Calculated properties

## m-ZrO2(-111) hydroxylated with 4.5 bridging OH nm⁻², reaction O-H* + MoCl5 → O-MoCl4* + HCl at a full inhibitor layer of aniline (bound by aniline + OH* → C6H6N* + H2O; 2.3 per nm²), less one molecule per cell,, supercell area 1.33 nm², p_gas = 10 Pa
transition-state theory on HSE06-D3(BJ)//r2SCAN+rVV10 results
remark: not checked against measurements; its electronic state is in doubt; with estimated vibrations
Arrhenius activation energy of the reaction from the adsorbed state at 400 °C: 0.76 eV
log10 of the forward rate constant from the adsorbed state (s⁻¹) at 400 °C: 7.9
log10 of the reverse rate constant in s⁻¹ at 400 °C: 6.9
log10 of the reactive sticking probability at 400 °C: 0.0

## OH-terminated amorphous SiO2 (4.1 OH nm⁻²), reaction O-H* + MoCl5 → O-MoCl4* + HCl at a full inhibitor layer of butanoic acid (bound by nPrCOOH + OH* → C4H7O2* + H2O; 3.4 per nm²), less one molecule per cell,, A = 1.45 nm² per cell
HSE06-D3(BJ)//r2SCAN+rVV10 results
remark: not checked against measurements; one patch of a glass that a learned potential made; the separated products may be too high; the slab has a lower form
E(separated products) − E(separated reactants): -0.74 eV

## wurtzite Al0.75Sc0.25N co-doped with Mg on 2.08% of cation sites and O on 2.08% of anion sites, zero pressure, one Al35Sc12MgN47O SQS
HSE06 hybrid DFT results
longitudinal wave velocity along the c axis at constant electric displacement: 9.31 km/s

## aqueous conversion of [CdCl3(OH)(H2O)]²⁻ (trigonal bipyramidal, singlet) to [CdCl3(OH)]²⁻ (tetrahedral, singlet), stoichiometry completed with H₂O(l)
ωB97M-V/SMD//B3LYP-D4 with 12 explicit outer waters and a learned potential's vibrations results
remark: not checked against measurements; unsure by about 10 kJ/mol
standard free energy change ΔG° at 25 °C: 6.0 kJ mol⁻¹

## gas-phase dissociative ionization e⁻ + cyclohexene → C6H9⁺ (SMILES [CH]1C=CCCC1) + H + 2 e⁻
PBE0-D3(BJ)//ωB97X-D3(BJ) results
0 K thermochemical threshold energy: 10.33 eV

## defect-free Si-O bonding site near the interface of an a-SiO2 film on a-InGaZnO4 (model 2), 2.1 Å into the amorphous SiO2 from interface 1, total charge 0, reaction: Si-O + HCl → Si-Cl + H-O
r2SCAN+rVV10 results
remark: one path at one site in one model; may include a change elsewhere in the stack; not checked against measurements
EIS relative to neutral site + HCl(g): 0.54 eV
ETS − E(site⁰) − E(HCl, gas): 2.08 eV
final-state energy relative to the isolated neutral site and gas-phase HCl: 1.83 eV

## adlayer of atomic C on Ni-terminated δ-Ni2Si(100) (axes b < a < c), in-plane cell area 1.05 nm²
optB88-vdW//rev-vdW-DF2 results
remark: not checked against measurements; the surface itself rearranges
E_form per adsorbate (mean, 3.8 nm⁻², reference states CH4(g), H2(g)): 2.67 eV
E_form per adsorbate (mean, 5.7 nm⁻², reference states CH4(g), H2(g)): 2.74 eV

## the 180° domain wall on (10-10) in wurtzite Al0.583Mg0.278Ta0.139N, the zigzag inversion boundary IDB*, one random arrangement of 216 sites
r2SCAN+rVV10 results
remark: not checked against measurements; the walls aren't all flat
wall energy: 183 mJ/m²
average barrier to domain-wall displacement by one step with the wall constrained to stay planar: 270 mJ/m²

## reaction Ru(C6H6)(chd)* → Ru(cyclo[CCHCHCHCHCH])(chd)* + H* on Ru(0001) precovered with 1.3 chd per nm², 1.59 nm² cell, chd: 1,3-cyclohexadiene
harmonic transition-state theory on RPBE//rev-vdW-DF2 results
remark: the search may have missed a lower arrangement of the layer; any barrier to entering the layer is left out; may be too fast, as any rise to the separated fragments isn't counted
decadic logarithm of the reactive sticking coefficient at 300 °C in the absence of blocking by the layer: -14.9

## baddeleyite-type hafnium dioxide, Cu_i, in the q = +1 charge state
r2SCAN meta-GGA results
remark: such values missed their lab check
initial-state shift in O 1s core-electron binding energy (ΔCEBE) from its perfect-crystal value, for a single atom 1.9 Å from the defect center: 0.93 eV
initial-state O 1s core-level binding-energy shift relative to the perfect crystal, averaged over 2 atoms 2.0 Å from the defect center: 0.78 eV
initial-state shift in O 1s core-electron binding energy (ΔCEBE) from its perfect-crystal value, for a single atom 2.4 Å from the defect center: 0.32 eV
initial-state shift in O 1s core-electron binding energy (ΔCEBE) from its perfect-crystal value, for a single atom 2.5 Å from the defect center: 0.33 eV
initial-state shift in O 1s core-electron binding energy (ΔCEBE) from its perfect-crystal value, for a single atom 2.6 Å from the defect center: 0.29 eV
initial-state shift in O 1s core-electron binding energy (ΔCEBE) from its perfect-crystal value, for a single atom 2.8 Å from the defect center: 0.15 eV

## wurtzite GaN [P63mc], In on Ga's site next to a vacancy of N, net spin 0 μB at charge +1 and 1 μB at charge 0
HISS results
remark: such values missed their lab check
vertical defect-to-conduction-band transition energy, initial charge 0: 1.27 eV
vertical transition energy for radiative hole capture, initial charge state 0: 2.79 eV

## the gas-phase dissociative ionization e⁻ + TaHF3 → TaHF2⁺ + F + 2 e⁻
r2SCAN-D4//ωB97X-D3(BJ) results
remark: not checked against measurements
0 K thermochemical threshold energy: 14.21 eV

## beta-Si3N4 (0001) with 6.0 OH and 6.0 NH groups per nm², reaction O-H* + Ru(cymene)(chd) → O-Ru(cymene)(chd·H)* (Ru(cymene)(chd) = (1,3-cyclohexadiene)(p-cymene)ruthenium), A = 1.50 nm² per cell
rev-vdW-DF2//r2SCAN+rVV10 results
remark: not checked against measurements; the slab has a lower form
ΔE, separated reactants → adsorbed products: -0.23 eV

## sinoite (disilicon dinitride oxide), nearest-neighbor H_i–O_N pair, charge -1, spin 1/2, about C1 symmetry, nucleus: Si with 1 O at 1.76 Å, 3 N at 1.77 to 1.82 Å and 1 Si at 2.48 Å, with the most spin
DD-PBE0 on HSE06 geometries results
remark: this charge is never the stable one; the isotropic part lacks core polarization
²⁹Si a_iso: -463 MHz
anisotropic part b of the silicon-29 hyperfine interaction (where A∥ = a + 2b): -29.1 MHz

## Si [Fd-3m], Pt on Si's site at the 30° Shockley partial, Burgers vector 1/6⟨112⟩, line along ⟨110⟩, glide plane (111), core structure: glide set, with its core atoms paired along the line, one defect per 15.4 Å of line
r2SCAN meta-GGA results
shortest bond length of Pt at the dislocation core in the 0 charge state: 2.35 angstrom
net atomic charge of Pt at the dislocation core from Löwdin population analysis, charge state 0: 0.32 e
distance of the lowest-energy site from the dislocation core centre, charge state 0: 1.9 angstrom
excess Voronoi volume of its most stable site in the clean dislocation core, for charge state 0: 8.2 %

## titanium disilicide [Fddd], C54 crystal, b axis shortest and c longest, stretched parallel to [010], all but the axial stress relaxed
RPBE results
true stress in tension at 15% strain: 24.3 GPa
true stress in tension at 17.5% strain: 25.2 GPa
true stress in tension at 20% strain: 25.3 GPa
true stress in tension at 22.5% strain: 24.7 GPa

## Cl-adsorbed Pd(110) (θ = 7.0 Cl/nm², initially adsorbate-free surface), reaction HCl(g) → Cl(surface) + 1/2 H2(g), surface area of 0.86 nm² per cell
RPBE//r2SCAN+rVV10 results
remark: r2SCAN+rVV10 missed its lab check; its electronic state is in doubt; r2SCAN+rVV10's magnetism here may be an artefact
mean reaction energy between zero coverage and this coverage: -0.31 eV

## gas-phase bond fission of GeOF yielding GeF + O
r2SCAN-D4//ωB97X-D3(BJ) results
remark: not checked against measurements
bond dissociation energy at 0 K: 4.27 eV

## bare Mo(110), reaction [C4H9S]* + Mo(CO)6 → [C4H9S]Mo(CO)5* + CO at a full inhibitor layer of butanethiol (bound by BuSH → C4H9S* + ½ H2; 5.9 per nm²), 1.54 nm² cell
optB88-vdW//r2SCAN+rVV10 results
remark: not checked against measurements; a structure isn't fully relaxed; from a constrained structure, not a true saddle
saddle-point energy relative to the isolated reactants: 5.08 eV
activation energy from the adsorbed state: 5.58 eV

## InGaZnO4 (amorphous, low density, 4.75 g/cm³), In atom (neighbours O at 2.07, 2.09, 2.17, 2.18 and 2.28 Å; nearest metal Ga at 3.01 Å; 4.96 Å from the defect) at an O vacancy (charge +1; the missing O was bonded to 2 Ga and 1 Zn; nearest metals Ga at 1.7 Å, Ga at 1.9 Å, Zn at 2.3 Å, Ga at 3.6 Å and In at 3.8 Å)
LAK on r2SCAN geometries results
remark: a learned potential made the glass; this form is never the stable one in HSE06
site-projected s spin magnetisation (PAW sphere): 0.004 electrons
l = 1 projected spin population in the atom's PAW augmentation sphere: 0.002 electrons
on-site d spin population (PAW sphere): 0.000 electrons

## Ge(SiH3)(OH)2-SiH3 + H2O2 reaction in water (Ge–Si bond oxidation, cluster model of SiGe), reactants plus 3 explicit H2O, etchant conc. 1 M, multistep oxidative route
ωB97M-V/C-PCM//B3LYP-D4 results
remark: this method missed its lab check; ωB97M-V's barriers for Ge and SiGe are far above those from measured etch rates
Gibbs free energy of activation ΔG‡ at 25 °C for the greatest climb from the reactants or any previously reached minimum: 86.0 kJ mol⁻¹
decadic logarithm of the Eyring–Polanyi rate per bond in s⁻¹ at 25 °C with etchant at 1 mol dm⁻³: -2.3

## OH-terminated amorphous Ta2O5 (4.7 OH nm⁻²), HfI4 adsorbed, A = 1.27 nm² per cell
r2SCAN+rVV10 results
remark: not checked against measurements; includes a surface proton's move; one patch of a glass that a learned potential made; the slab has a lower form
molecular adsorption energy (negative if bound): -2.59 eV

## Cu(111) (clean surface), reaction [C2H3O2]* + AlMe2(OiPr) → Me* + [C2H3O2]AlMe(OiPr)* (AlMe2(OiPr) = isopropoxodimethylaluminium) at a full inhibitor layer of acetic acid (bound by AcOH → C2H3O2* + ½ H2; 6.7 per nm²), supercell area 1.48 nm², p_gas = 10 Pa
transition-state theory on optB88-vdW//r2SCAN+rVV10 results
remark: not checked against measurements; a chelated product may be lower; from a constrained structure, not a true saddle; with estimated vibrations
lg(r_net / s⁻¹) per site, competing pathways excluded, T = 150 °C: -1.8
lg(r_net / s⁻¹) per site, competing pathways excluded, T = 250 °C: -1.8
lg(r_net / s⁻¹) per site, competing pathways excluded, T = 350 °C: -1.7

## cobalt aluminide [Pm-3m]
RPBE on rescaled PBEsol geometries results
remark: not checked against measurements
bulk ballistic conductance per unit area along [1-10] at room temperature: 0.419 ×10¹⁵ S/m²